Calculated properties

At the GGA-PBEsol level, the A step (close-packed, with a square microfacet) on the (111) surface of Ir in Fm-3m, No. 225 (no reconstruction, monolayer-high) (remark: the same calculation in r2SCAN+rVV10 missed its lab check) shows a step energy per unit length relative to that of the close-packed B step (triangular microfacet), as a ratio of 1.13 and an E_step per unit length (extrapolated to L → ∞ from terrace widths L = 6.3–13.3 Å) of 264.3 meV/Å.
According to r²SCAN, an excess hydrogen atom in a-Mo2C (in one cell, at the most stable site, with nearby atoms Mo 1.97, Mo 2.01, Mo 2.07, Mo 2.07, Mo 2.08, Mo 2.14 Å away) (remark: a learned potential made the glass) has a partial charge on hydrogen from Bader analysis of -0.51 e, an approximate V̄_H per atom of 1.7 Å³ and a maximum host-atom displacement (Mo atom) of 0.09 angstrom.
According to HSE06 on r²SCAN geometries, an O atom (bonded to 2 In, 1 Ga and 1 Zn; to 1 In, 1 Ga and 1 Zn without the defect; 2.75 Å from the defect) at an O vacancy (charge 0; the missing O was bonded to 2 In and 1 Ga; nearest metals Ga at 1.6 Å, In at 1.7 Å, In at 2.2 Å, Zn at 2.7 Å and Ga at 2.7 Å) in In-Ga-Zn oxide (amorphous, 1:3:2 metal atomic ratio) (remark: such values missed their lab check; a learned potential made the glass) has a C_Q(¹⁷O) of -1.41 MHz.
At the RPBE level, a single Ru adatom at a B step (with a triangular microfacet) of fcc Co(111) (remark: the same calculation in r2SCAN+rVV10 missed its lab check on barriers) shows an Ed on the upper terrace (hop mechanism) of 0.104 eV, an energy barrier for hops parallel to the step, at its lower edge of 0.273 eV, an interlayer hopping barrier Ea, upper step edge → lower terrace of 0.905 eV, an EES (hopping), descent saddle relative to terrace saddle of 0.837 eV, an exchange barrier for interlayer transport down the step, measured from the upper-edge site of 0.164 eV and a Schwoebel barrier for exchange at the step edge (descent saddle less terrace saddle) of 0.096 eV.
At the r²SCAN level, InGaZnO4 (R3m) with Sb on 25% of the Zn sites (3.1×10²¹ cm⁻³) (crystal with Ga and Zn in separate layers, periodic array of neutral dopants, at the undoped r2SCAN lattice, site symmetry m, no spin-orbit coupling) (remark: not checked against measurements; its carriers are neither clearly free nor bound) shows a conduction electron group velocity as a fraction of the undoped band's at the filling level for one electron per dopant atom, corrected for folding by the dopant superlattice of 0.83, an unfolded conduction-band spectral weight at the Fermi level expected for one electron per dopant of 63 %, an antimony admixture in the conduction band at the level reached if each dopant gave one electron of 12 % and a pre-doping CB weight on the replaced atom at EF for 1 e⁻ per dopant of 1.9 %.
According to r²SCAN, a Zn atom (bonded to 4 O; to 5 O without the defect; 2.43 Å from the defect) at an O vacancy (charge +2; the missing O was bonded to 3 In and 2 Zn; nearest metals Zn at 2.2 Å, In at 2.4 Å, In at 2.4 Å, Zn at 2.4 Å and In at 2.6 Å) in amorphous In-Zn mixed oxide with a molar In-to-Zn ratio of 1:2 (remark: such values missed their lab check; a learned potential made the glass) has a nuclear quadrupole coupling constant C_Q of ⁶⁷Zn of 20.0 MHz and an asymmetry ηQ of the quadrupole coupling tensor of 0.61.
At the r²SCAN level, the CsCl-type RuAl(110) / L12 Al3Sc(111) junction (layers listed bottom to top, 12:5 commensurate supercell, up to 1.6% strain, close-packed directions misaligned by 19° between successive crystals) (remark: an idealized interface) shows a net Bader charge per unit area of the lower RuAl of -7.8 e/nm² and a Q_Bader/A of the upper Al3Sc of 7.8 e/nm².
According to rev-vdW-DF2//r²SCAN+rVV10, an inhibitor layer of butanethiol (bound by BuSH → C4H9S* + ½ H2) on bare Pt(111) (1.67 nm² cell) (remark: r2SCAN+rVV10 missed its lab check on layers' densities and losses) has a stepwise reaction energy per added molecule for a coverage increase from 4.2 to 4.8 molecules/nm² of -0.68 eV, a stepwise reaction energy per added molecule for a coverage increase from 4.8 to 5.4 molecules/nm² of -0.69 eV and a stepwise reaction energy per added molecule for a coverage increase from 5.4 to 6 molecules/nm² of 0.09 eV.
At the r²SCAN-D4//ωB97X-D3(BJ) level, the gas-phase dissociative ionization e⁻ + SnH3(SiH3) → SnH3⁺ + SiH3 + 2 e⁻ (remark: not checked against measurements) shows a thermodynamic threshold energy at 0 K of 10.39 eV.
At the rev-vdW-DF2 level, the Mo2N(001) slab (β phase, Mo/N termination) with CH3C(C)CH3 adsorbed shows a shortest C–Mo bond length between adsorbate and surface of 2.19 angstrom and a d_max(C-C) within the adsorbate of 1.52 angstrom.
At the r²SCAN level, a Zn atom (bonded to 4 O; 3.00 Å from the defect) at interstitial H (charge -1; as a hydroxyl; nearest metals Ga at 2.4 Å, In at 2.6 Å, In at 2.6 Å, Zn at 3.0 Å and Ga at 3.2 Å) in a-InGaZnO4 obtained at a quenching rate of 270 K ps⁻¹ (remark: not checked against measurements; a learned potential made the glass; it may ionize in a larger cell; metals trap two of the electrons, and in HSE06 such forms are almost never as stable as charge +1; includes a lasting rearrangement of the glass; without the cell's charged background, about 0.2 eV higher per unit of positive charge; with the core hole its sign may differ) shows a Zn 1s binding energy shift in the initial-state approximation, relative to the Zn mean in the pristine film of 0.05 eV and a defect-induced initial-state shift in the Zn 1s binding energy of the same atom of 0.64 eV.
At the rev-vdW-DF2//r²SCAN+rVV10 level, the reaction Ga* + 3 F* + 2 Htfac(g) → Ga vacancy + GaF(tfac)2(g) + 2 HF(g) (tfac = trifluoroacetylacetonate) at a top Ga atom (originally bonded to 3 F and 2 O) on fluorinated β-phase Ga2O3(010) with 11.6 F per square nanometre (periodic surface cell, 1.37 nm² in area) (remark: r2SCAN+rVV10 missed its lab check on which materials etch; the surface is metastable, as it has a lower form) shows an energy of the overall reaction per atom removed of 3.21 eV.
At the harmonic transition-state theory on rev-vdW-DF2 level, MoCl4* → MoCl3* + Cl* on Mo(110) already carrying 7.1 × 10¹⁴ NH/cm² (slab area 1.12 × 10⁻¹⁴ cm² per cell) (remark: this method missed its lab check on clean surfaces' barriers; the layer has a lower arrangement that the search missed; the barrier may be far too high, as the path may not begin at the reactant's lowest pose; the layer rearranges into a higher form than its reference, and a lower one may exist; the search may have missed a lower arrangement of the layer; may be too fast, as any rise to the separated fragments isn't counted) shows a log₁₀ of the reaction probability per gas-surface collision at 300 °C, without blocking by the layer of 0.0.
At the r²SCAN level, P_i migration in rock-salt MgO (path: the lowest for long-range travel, charge -1) (remark: not checked against measurements) shows a lowest principal component of the activation elastic dipole tensor, transition state minus the orientation average of the ground state (positive if the crystal expands) of -3.7 eV, an intermediate principal component of the activation elastic dipole, saddle point minus orientation-averaged ground state (positive if it expands the crystal) of -3.3 eV and a largest principal value of the saddle-point elastic dipole tensor relative to the orientationally averaged ground-state dipole tensor (positive for lattice expansion) of 15.9 eV.
According to r²SCAN+rVV10, the reaction Si-O + H2 → Si-H + H-O of one molecule with one Si-O bond in Si28B6P4O75 glass (a borophosphosilicate with Si, B and P in the atomic proportions 14:3:2) (lowest identified by screening such bonds) (remark: barely checked against measurements; the glass is a bond-switching model; probably about 0.2 eV too low, to judge by coupled cluster on molecules; a higher saddle may lie on the way) has an energy of the activated complex relative to the free gas and the bare glass of 1.64 eV.
According to r²SCAN + T-matrix and Boltzmann transport, a Fe_i center in zinc-blende AsGa (charge q = 0, 2S = 2) (remark: this method missed its lab check; leaves out scattering by the defect's spin or reorientation) has a kL (300 K, defect conc. 1e17 cm⁻³) of 42.5 W/(m·K), a lattice thermal conductivity at room temperature for a defect concentration of 1 × 10¹⁸ cm⁻³ of 42.2 W/(m·K), a κph (T = 300 K, n_def = 1 × 10¹⁹ cm⁻³) of 39.6 W/(m·K), a lattice thermal conductivity (LTC) with 1 × 10^20 defects/cm^3 at room temperature of 27.5 W/(m·K) and a phonon thermal conductivity at room temperature and a defect density of 1 × 10²¹ cm⁻³ of 12.1 W/(m·K).